rock salt lanthanum monoxide in Fm-3m | DFT (r2SCAN) | density 7.50 g/cm³ | energy above competing phases 13 meV/atom | states at Fermi level 0.51 per eV per atom
AlNi3Li2O6 in C2 | r2SCAN+U | density 5.06 g/cm³ | energy above competing phases 10 meV/atom
pyrite-type zinc diselenide | DFT (r2SCAN) | density 5.91 g/cm³ | energy above competing phases 135 meV/atom | cohesive energy 2.61 eV/atom
WZr3N6 in Iba2 | r2SCAN+rVV10 | density 7.16 g/cm³ | energy above competing phases 24 meV/atom | cohesive energy 6.96 eV/atom
chalcopyrite lithium gallium telluride | DFT (r2SCAN) | density 4.57 g/cm³ | energy above competing phases -30 meV/atom | cohesive energy 2.98 eV/atom
MgAg2SiSe3S in Cm | DFT (r2SCAN) | density 4.61 g/cm³ | energy above competing phases 53 meV/atom | cohesive energy 3.47 eV/atom
TiLuO3 perovskite | r2SCAN+U | density 7.97 g/cm³ | energy above competing phases -10 meV/atom
GaMo5C2 in Immm | DFT (r2SCAN) | density 9.25 g/cm³ | energy above competing phases 147 meV/atom | cohesive energy 5.80 eV/atom | states at Fermi level 0.61 per eV per atom
GaPSe2S2 in P21/c | DFT (r2SCAN) | density 3.37 g/cm³ | energy above competing phases 5 meV/atom | cohesive energy 3.30 eV/atom
Sc2Si3 in Fdd2 | DFT (r2SCAN) | density 3.50 g/cm³ | energy above competing phases 87 meV/atom | cohesive energy 5.02 eV/atom | states at Fermi level 0.33 per eV per atom
SrZnCl4 in I41/a | DFT (r2SCAN) | density 3.21 g/cm³ | energy above competing phases -6 meV/atom | cohesive energy 3.51 eV/atom
RhLaBa2 in P4/nmm | r2SCAN+rVV10 | density 5.06 g/cm³ | energy above competing phases 57 meV/atom | cohesive energy 3.96 eV/atom | states at Fermi level 0.62 per eV per atom
scandium aluminate perovskite in Pnma | DFT (r2SCAN) | density 4.30 g/cm³ | energy above competing phases 14 meV/atom | cohesive energy 6.79 eV/atom [measured: density = 4.28 g/cm³ (perovskite)]
K7P in C2/c | DFT (r2SCAN) | density 0.93 g/cm³ | energy above competing phases 62 meV/atom | cohesive energy 1.28 eV/atom | states at Fermi level 0.49 per eV per atom
PdZrSb in Pnma | DFT (r2SCAN) | density 8.97 g/cm³ | energy above competing phases 29 meV/atom | cohesive energy 4.92 eV/atom | states at Fermi level 0.41 per eV per atom
ZnNa2GeO4 in Pc | DFT (r2SCAN) | density 3.89 g/cm³ | energy above competing phases -20 meV/atom | cohesive energy 4.25 eV/atom